With optB88-vdW//rev-vdW-DF2, we obtain for atomic H adsorbed on Ru(0001) precovered with 1.3 (EtCp) per nm² (1.59 nm² cell) (remark: the same calculation in rev-vdW-DF2 missed its lab check on clean surfaces) a formation energy (against H2(g)) of -0.50 eV.